Simulation summary

According to HSE06, the F<sub>O</sub>–N<sub>O</sub> center in zircon-type hafnium(IV) silicate (charge +1, spin 1/2, about Cs symmetry, nucleus: O with 1 Si at 1.62 Å and 2 Hf at 2.12 to 2.27 Å, 2.85 Å from the atom with the most spin, mean of 2 alike) has a smallest-magnitude principal value of the ¹⁷O hyperfine tensor of 0.39 MHz, a ¹⁷O HFC principal value A<sub>ii</sub> (second largest in magnitude) of 0.51 MHz, a ¹⁷O HFC principal value A<sub>ii</sub> (greatest in magnitude) of -6.78 MHz and a core spin-polarisation contribution to A<sub>iso</sub>(¹⁷O) of 1.71 MHz.

According to HSE06, the Ba<sub>Hf</sub>–S<sub>O</sub> center in monoclinic hafnium(IV) oxide (charge -1, spin 1/2, on the O site with 3 Hf at a mean 2.08 Å, about C1 symmetry, nucleus: O with 3 Hf at 2.06 to 2.25 Å and 1 S at 2.31 Å, 2.31 Å from the atom with the most spin) (remark: this charge is never the stable one) has a smallest-magnitude principal value of the ¹⁷O hyperfine tensor of -12.3 MHz, a ¹⁷O HFC principal value A<sub>ii</sub> (second largest in magnitude) of -13.2 MHz, a ¹⁷O HFC principal value A<sub>ii</sub> (greatest in magnitude) of -159 MHz and a core spin-polarisation contribution to A<sub>iso</sub>(¹⁷O) of 41.8 MHz.

At the HSE06 level, the C<sub>Al</sub>–Zr<sub>Al</sub> center in alpha-aluminum(III) oxide (charge +1, spin 1/2, about C3 symmetry, nucleus: O with 1 C at 1.39 Å and 3 Al at 1.96 to 2.21 Å, 1.39 Å from the atom with the most spin, mean of 3 alike) (remark: this charge is never the stable one) shows a smallest-magnitude principal value of the ¹⁷O hyperfine tensor of -22.1 MHz, a ¹⁷O HFC principal value A<sub>ii</sub> (second largest in magnitude) of -24.4 MHz, a ¹⁷O HFC principal value A<sub>ii</sub> (greatest in magnitude) of -61.4 MHz and a core spin-polarisation contribution to A<sub>iso</sub>(¹⁷O) of 7.29 MHz.

According to HSE06, the Ge<sub>Y</sub>–Si<sub>Y</sub> center in cubic yttrium sesquioxide (Ia-3) (charge +1, spin 1/2, on the Y site with 6 O at a mean 2.28 Å and the Y site with 6 O at a mean 2.28 Å, about C1 symmetry, nucleus: O with 3 Y at 2.17 to 2.24 Å, 2.59 Å from the atom with the most spin, the higher in isotropic coupling's size of 2 such) (remark: this charge is never the stable one) has a smallest-magnitude principal value of the ¹⁷O hyperfine tensor of -33.7 MHz, a ¹⁷O HFC principal value A<sub>ii</sub> (second largest in magnitude) of -33.8 MHz, a ¹⁷O HFC principal value A<sub>ii</sub> (greatest in magnitude) of -66.7 MHz and a core spin-polarisation contribution to A<sub>iso</sub>(¹⁷O) of 8.63 MHz.

At the HSE06 level, the Al<sub>Zr</sub>–N<sub>O</sub> center in ordered Hf<sub>0.5</sub>Zr<sub>0.5</sub>O<sub>2</sub> (Pc) (polar orthorhombic phase, Hf and Zr in alternate (001) planes, charge -1, spin 1/2, on the O site with 1 Hf and 2 Zr at a mean 2.11 Å, about C1 symmetry, nucleus: O with 2 Hf at 2.12 to 2.27 Å and 2 Zr at 2.14 to 2.28 Å, 2.91 Å from the atom with the most spin) shows a smallest-magnitude principal value of the ¹⁷O hyperfine tensor of -3.66 MHz, a ¹⁷O HFC principal value A<sub>ii</sub> (second largest in magnitude) of -3.67 MHz, a ¹⁷O HFC principal value A<sub>ii</sub> (greatest in magnitude) of -12.7 MHz and a core spin-polarisation contribution to A<sub>iso</sub>(¹⁷O) of 2.21 MHz.

According to HSE06, a Mn<sub>La</sub> center in A-type lanthanum sesquioxide (charge -1, spin 5/2, about C3v symmetry, nucleus: O with 1 Mn at 2.08 Å and 3 La at 2.41 to 2.48 Å, 2.08 Å from the atom with the most spin, mean of 3 alike) has a smallest-magnitude principal value of the ¹⁷O hyperfine tensor of -3.35 MHz, a ¹⁷O HFC principal value A<sub>ii</sub> (second largest in magnitude) of -4.35 MHz, a ¹⁷O HFC principal value A<sub>ii</sub> (greatest in magnitude) of -4.73 MHz and a core spin-polarisation contribution to A<sub>iso</sub>(¹⁷O) of 1.01 MHz.

At the HSE06 level, the F<sub>O</sub>–Ga<sub>Sn</sub> center in rutile tin(IV) oxide (P4<sub>2</sub>/mnm) (charge +1, spin 1/2, about Cs symmetry, nucleus: O with 1 Ga at 1.97 Å and 2 Sn at 2.09 to 2.10 Å, 2.77 Å from the atom with the most spin, mean of 2 alike) shows a smallest-magnitude principal value of the ¹⁷O hyperfine tensor of 1.05 MHz, a ¹⁷O HFC principal value A<sub>ii</sub> (second largest in magnitude) of 1.21 MHz, a ¹⁷O HFC principal value A<sub>ii</sub> (greatest in magnitude) of -15.2 MHz and a core spin-polarisation contribution to A<sub>iso</sub>(¹⁷O) of 4.27 MHz.

At the HSE06 level, the S<sub>O</sub>–H<sub>i</sub> center in α-quartz silicon(IV) oxide (charge 0, spin 1/2, about C1 symmetry, nucleus: O with 2 Si at 1.61 Å, 2.55 Å from the atom with the most spin) (remark: this charge is never the stable one) shows a smallest-magnitude principal value of the ¹⁷O hyperfine tensor of -14.8 MHz, a ¹⁷O HFC principal value A<sub>ii</sub> (second largest in magnitude) of -14.9 MHz, a ¹⁷O HFC principal value A<sub>ii</sub> (greatest in magnitude) of -22.2 MHz and a core spin-polarisation contribution to A<sub>iso</sub>(¹⁷O) of 1.44 MHz.

According to HSE06, the Al<sub>Ge</sub>–Ga<sub>Ge</sub> center in argutite (germanium(IV) oxide) (charge 0, spin 1, about Cs symmetry, nucleus: O with 2 Ge at 1.97 to 2.01 Å and 1 Ga at 2.06 Å, 3.0 Å from the atom with the most spin) has a smallest-magnitude principal value of the ¹⁷O hyperfine tensor of 35.1 MHz, a ¹⁷O HFC principal value A<sub>ii</sub> (second largest in magnitude) of 36.0 MHz, a ¹⁷O HFC principal value A<sub>ii</sub> (greatest in magnitude) of -153 MHz and a core spin-polarisation contribution to A<sub>iso</sub>(¹⁷O) of 53.9 MHz.

At the HSE06 level, a N<sub>i</sub> center in indium gallium zinc oxide (InGaZnO<sub>4</sub>) (P2/m) (Ga and Zn ordered in rows, charge 0, spin 1/2, about Cs symmetry, nucleus: O with 1 Zn at 1.99 Å and 3 In at 2.13 to 2.18 Å, 3.84 Å from the atom with the most spin, mean of 2 alike) shows a smallest-magnitude principal value of the ¹⁷O hyperfine tensor of -2.67 MHz, a ¹⁷O HFC principal value A<sub>ii</sub> (second largest in magnitude) of -2.73 MHz, a ¹⁷O HFC principal value A<sub>ii</sub> (greatest in magnitude) of -6.84 MHz and a core spin-polarisation contribution to A<sub>iso</sub>(¹⁷O) of 0.98 MHz.

According to HSE06, Mo on Zr's site in monoclinic ZrO2 (P21/c) (charge +1, spin 1/2, about C1 symmetry, nucleus: O with 1 Mo at 1.93 Å and 2 Zr at 2.15 to 2.24 Å, 1.93 Å from the atom with the most spin) has a smallest-magnitude principal value of the ¹⁷O hyperfine tensor of 5.74 MHz, a ¹⁷O HFC principal value A<sub>ii</sub> (second largest in magnitude) of 8.15 MHz, a ¹⁷O HFC principal value A<sub>ii</sub> (greatest in magnitude) of -12.8 MHz and a core spin-polarisation contribution to A<sub>iso</sub>(¹⁷O) of 2.32 MHz.

According to HSE06, the Al<sub>Si</sub>–F<sub>O</sub> center in sinoite (disilicon dinitride oxide) (charge -1, spin 1/2, about C1 symmetry, nucleus: O with 2 Si at 1.62 to 1.63 Å, 3.9 Å from the atom with the most spin) (remark: this charge is never the stable one) has a smallest-magnitude principal value of the ¹⁷O hyperfine tensor of -8.29 MHz, a ¹⁷O HFC principal value A<sub>ii</sub> (second largest in magnitude) of -8.40 MHz, a ¹⁷O HFC principal value A<sub>ii</sub> (greatest in magnitude) of -10.2 MHz and a core spin-polarisation contribution to A<sub>iso</sub>(¹⁷O) of 0.25 MHz.